r²SCAN gives LaScPt2 [Amm2, #38] an EFG tensor eigenvalue V_zz for La of -4.77 ×10²¹ V/m², an asymmetry parameter of the electric field gradient at La of 0.55, a La NQCC (absolute value) of 23.8 MHz, a maximum lanthanum nuclear quadrupole resonance (NQR) frequency of 4.93 MHz, an EFG tensor eigenvalue V_zz for Sc of -0.79 ×10²¹ V/m² and an asymmetry parameter of the electric field gradient at Sc of 0.19.

r²SCAN predicts that Zr2Ti2GaC3 [P6_3/mmc, #194] has a nearest-neighbour bond length d(Ti–C) of 2.12 Å, a nearest-neighbour bond length d(Zr–C) of 2.29 Å and a nearest-neighbour bond length d(Ti–Ga) of 2.84 Å.

r²SCAN predicts that CuNi5Te8 [F-43m, #216] has a Fermi-level DOS including spin-orbit effects of 0.61 per eV per atom.

r²SCAN predicts that KNpV2O8 [C2/m, #12] has a conduction-band effective mass along a of 1.2 m_e and an effective electron mass in the b direction of 1.3 m_e.

r²SCAN predicts that Ba2Pt4AgSn3 [P-4m2, #115] has a mean Bader charge on barium atoms of 1.34 e, a mean Bader charge on platinum atoms of -1.07 e, a mean Bader charge on silver atoms of -0.02 e and a mean Bader charge on tin atoms of 0.55 e.

r2SCAN+rVV10 shifted to the HSE06 gap gives Ba3P2S8 [P21/c] a lowest photon energy with direct absorption coefficient α_dir ≥ 1 μm⁻¹ of 3.76 eV, a theoretical absorption onset relative to the band gap of 0.54 eV, a lowest photon energy with direct absorption coefficient α_dir ≥ 10 μm⁻¹ of 4.29 eV, a direct absorption coefficient at 589 nm of 0.00 per μm and an ideal solar cell efficiency for a 0.5 μm thick absorber with direct absorption only of 0.5 %.

GW (G0W0 from r2SCAN) predicts that MgZrO3 [R3c] has a theoretical E_g^dir of 7.23 eV, a Z factor at the valence band edge of 0.78, a quasiparticle weight at the conduction band minimum of 0.81, a theoretical band gap with SOC of 7.20 eV and a theoretical smallest direct gap including spin–orbit coupling (SOC) of 7.20 eV.

r²SCAN predicts that MgPd2Au [Fm-3m, #225] has an elastic stiffness constant C11 of 138 GPa, an elastic stiffness constant C12 of 139 GPa and an elastic stiffness constant C44 of 71.9 GPa.